Computed values

| Compound | Symmetry | System | Theory | Electron band mass [mₑ] |
|---|---|---|---|---|
| monoclinic AgYSSe | P2₁ | at 8 GPa | DFT (PBEsol) | 0.53 |